Simulation summary

Compound & Theory & Remark & Closest Mo separation at the diffusion saddle point (lowest-barrier hop) [Å] & Height h at the TS of the most favorable hop, above the top atom of the clean surface [Å] & Bader charge at the transition state for the most favourable hop [e] & abs(μ_spin) on the adatom (Hirshfeld, easiest-hop saddle) [Bohr magnetons] \\
\hline
a single Ru adatom on Mo(110) with Zn in a quarter of its top layer & r2SCAN+rVV10 & the added element's arrangement is assumed & 2.19 & 1.59 & -0.47 & 0.21 \\